Simulation summary

Calculations on orthorhombic In2 Rh1 Y1 [Cmcm] (under biaxial strain of +0.8% in the (100) plane) with r2SCAN yield a volume of 21.8 Å³ per atom.